crystal; system; theory; remark; transition-state energy relative to that on the clean surface, both referenced to the gas phase [eV]
reaction Mo(CH2CHCH2)Cp(CO)2* → MoCp(CO)2* + CH2CHCH2* on Mo(321) precovered with 10.8 H per nm²; supercell area of 1.67 nm²; RPBE//rev-vdW-DF2; "the clean surface was searched harder than the layer; the clean surface's value is doubtful; it binds differently on the clean surface; the top lies below the separated reactants or products"; 2.09
the reaction Ru(dmbd)(CO)3* → Ru(CH3C(CH2)C(CH2)CH2)(CO)3* + H* on Ru(10-15) precovered with 1.2 dmbd per nm²; 1.69 nm² cell, dmbd: 2,3-dimethylbutadiene; r2SCAN+rVV10//rev-vdW-DF2; "the same calculation in rev-vdW-DF2 missed its lab check on clean surfaces' barriers; the clean surface was searched harder than the layer; it binds differently on the clean surface"; 1.08
Ir(acac)3(ads) → Ir(acac)2(ads) + acac(ads) on C2H5-precovered Ir(111) (3.1 C2H5/nm²); 1.61 nm² cell, acac: acetylacetonate; optB88-vdW//rev-vdW-DF2; "the same calculation in rev-vdW-DF2 missed its lab check on clean surfaces' barriers; the clean surface was searched harder than the layer; DFT didn't follow the whole path; the clean surface's value is doubtful"; 0.98